monoclinic Ga₂O₃, S–C defect pair (S_O–C_O), charge +1, spin 1/2, on the O site with 3 Ga at a mean 1.91 Å and the O site with 3 Ga at a mean 1.91 Å, about C1 symmetry, nucleus: Ga with 3 O at 1.82 to 1.88 Å and 1 C at 1.94 Å, 1.94 Å from the atom with the most spin
functional: hybrid DFT (HSE06)
remark: this charge is never the stable one
⁶⁹Ga quadrupole coupling constant: -31.3 MHz
EFG asymmetry parameter η: 0.52
Voronoi spin population of the atom: 0.009 electrons
local s-channel spin population (PAW-sphere projection): -0.002 electrons
atomic d spin population ρd (PAW sphere): 0.010 electrons

luzonite Ga₃AlAs₄ in P4̄3m, Ag substituting for Ga, an ordered alloy
functional: DD-RSH-CAM
distance between Ag and its nearest neighbor As in the -2 charge state: 2.53 Å
Ag displacement from the ideal lattice site, charge state -2: 0.00 Å

substrate-free TiO₂ film (tetragonal rutile, P42/mnm) with (110) orientation and 6 layers of cations, 2×1 cell, bare, doped with 2 Dy for Ti and 1 O vacancy per 38 Å² cell, dopants in the outermost cation layer
functional: PBEsol on r2SCAN+rVV10 geometries
remark: the same calculation in r2SCAN+rVV10 missed its lab check; includes a lasting rearrangement of the host
segregation energy per Dy atom from the film center, negative if favored: -0.313 eV per Dy

octafluorocyclobutane adsorbed on fluorinated monoclinic ZrO2(-111), with 18.0 F per nm², coverage 0.75 per nm², intact
functional: r2SCAN+rVV10
remark: not checked against measurements; the surface is metastable, as it has a lower form
electronic adsorption energy ΔE_ads, exothermic negative: -0.50 eV

HfF4(100), ligand transfer F* + BF2Cl → Cl* + BF3, which hands Cl to a top Hf atom (originally bonded to 6 F), 1.52 nm² cell
functional: r2SCAN+rVV10
zero-point correction to the activation barrier from the adsorbed state: 0.00 eV
zero-point vibrational energy correction to the TS energy, with separated reactants as the zero of energy: 0.04 eV
ZPE contribution to the adsorption energy of the unreacted adsorbed state: 0.04 eV
ΔZPE of reaction (separated reactants → separated products): 0.02 eV

dissociation step *(CH₃)₂NNH₂ → *N(CH₃)₂ + *NH₂ on Cl/Rh(111) with 6.0 Cl atoms per nm² already on the surface, 1.01 nm² cell
functional: harmonic transition-state theory on optB88-vdW//rev-vdW-DF2
remark: the same calculation in rev-vdW-DF2 missed its lab check on clean surfaces' barriers; the layer rearranges into a higher form than its reference, and a lower one may exist; any barrier to entering the layer is left out; may be too fast, as any rise to the separated fragments isn't counted
log₁₀ of the reaction probability per gas-surface collision at 300 °C, without blocking by the layer: 0.0

(1̄11)-oriented β-ZrF₄ surface, ligand transfer F* + B(CH3)3 → CH3* + BF(CH3)2, which hands CH3 to a top Zr atom (originally bonded to 6 F), 1.80 nm² cell
functional: transition-state theory on HSE06-D3(BJ)//r2SCAN+rVV10
remark: r2SCAN+rVV10 missed its lab check on barriers; a lower path may exist; the products lie above the transition state
log10 r (r in s⁻¹ per free site) from the gas phase at 1 Torr, 150 °C: -9.2
log10 r (r in s⁻¹ per free site) from the gas phase at 1 Torr, 250 °C: -7.5
log10 r (r in s⁻¹ per free site) from the gas phase at 1 Torr, 350 °C: -6.3
lg(k/s⁻¹) at 150 °C, reactant already adsorbed: -1.7
lg(k/s⁻¹) at 250 °C, reactant already adsorbed: 0.6
lg(k/s⁻¹) at 350 °C, reactant already adsorbed: 2.2

Br/Ge(100)-(2×1) with Br-Ge-Ge-Br dimers, etch step (*Ge)2GeBr2 → the surface without it + GeBr2(g) (GeBr2 leaving; once the site has reacted with 1 Br2), 1.28 nm² cell
functional: r2SCAN+rVV10
remark: includes the strain of a crowded layer; one ligand starts as a bridge to another atom; other bonds change too
ZPE correction to Ea: -0.03 eV

bimolecular gas-phase exchange Co(CH₂CHCH₂)(CO)₃ + SiH(CH₃)₃ → CoH(CO)₃ + Si(CH₂CHCH₂)(CH₃)₃
functional: CCSD(T)//ωB97X-D3(BJ)
remark: not checked against measurements; a large T1 diagnostic
enthalpy of reaction at 298 K: 94.2 kJ/mol

OH-terminated α-cristobalite SiO₂(101) bearing 4.9 single Si–OH groups per square nanometer, Ga atom (bonded to 3 C, and to O of the surface) of intact adsorbed Ga(tBu)3, coverage 0.61 per nm²
functional: PBEsol ΔSCF on r2SCAN+rVV10 geometries
remark: not checked against measurements
core-level Ga 2p3/2 binding-energy shift (relative to Ga bonded to 3 C in gaseous Ga(tBu)3): -1.08 eV

hydroxylated monoclinic HfO2(-111), with 2.3 terminal OH and 2.3 bridging OH per nm², surface Hf atom (bonded to 6 O, and to Cl of the adsorbate; 1.5 Å below the adsorbate-free surface's top heavy atom; one of 2 alike) beside reacted SiMeCl3 (split into CH3Cl2Si (on Hf and O) and Cl (on Hf)), coverage 0.76 per nm²
functional: HSE06 ΔSCF on r2SCAN+rVV10 geometries
remark: its lab check passed, but had no case like this; other products may be lower; less sure for a transition metal in a compound
EB(Hf 4f7/2) − EB(substrate Hf 4f7/2): 0.09 eV

ethylcyclopentadienyl-splitting step Al(N(CH₃)₂)2(EtCp)* → Al(N(CH₃)₂)2* + (EtCp)* on the Al-terminated Ni₂Al₃(101̄1) surface
functional: RPBE//rev-vdW-DF2
remark: this method puts whole depositions too far uphill; an adsorbate's ring lies on the surface, and has nearly left its metal
reaction energy for separately adsorbed reactants and products: -0.57 eV

monoclinic GaAl₇N₈ in Cm, Sr substituting for Al, an ordered alloy, on the 2a site with 4 N neighbours at a mean 1.90 Å
functional: DD-RSH-CAM
distance between Sr and its nearest neighbor N in the -1 charge state: 2.29 Å
Sr displacement from the ideal lattice site, charge state -1: 0.01 Å

clean (111) surface of iridium, Si atom (bonded to 2 C and 2 Cl) of intact adsorbed SiMe2Cl2, coverage 0.98 per nm²
functional: r2SCAN+rVV10
remark: at best metastable, as a reacted form is lower
d(Si–C): 1.84 Å
shortest Si–Cl bond: 2.05 Å
largest bonded Si–Cl distance: 2.12 Å
Δz above the uppermost heavy atom of the adsorbate-free surface: 3.9 Å

reaction Rh(CH2CHCH2)(CO)2* → Rh(CH2CHCH2)(CO)* + CO* on Si-terminated MnP-type RhSi(011) (axes b < a < c) precovered with 3.8 CH2CHCH2 per nm², 1.58 nm² cell
functional: harmonic transition-state theory on RPBE//rev-vdW-DF2
remark: the layer has a lower arrangement that the search missed; the layer rearranges into a higher form than its reference, and a lower one may exist; may be too fast, as any rise to the separated fragments isn't counted; the reactant is unbound in this method, so this means little
200 °C forward rate constant, log10(k/s⁻¹): 11.8
300 °C forward rate constant, log10(k/s⁻¹): 12.2
400 °C forward rate constant, log10(k/s⁻¹): 12.5

hydroxylated rutile SnO₂(110) (OH_t 4.7 nm⁻², OH_br 4.7 nm⁻²), surface O atom (bonded to 2 Sn, and to In of the adsorbate; 0.7 Å below the adsorbate-free surface's top heavy atom) beside the adsorbed product of the step O-H* + InMe3 → O-InMe2* + CH4, coverage 0.78 per nm²
functional: r2SCAN on r2SCAN+rVV10 geometries
remark: the product may have lower forms
atoms-in-molecules (AIM) charge on O in the ground state: -1.28 e
O Bader charge (core-hole state, incl. hole charge): -0.79 e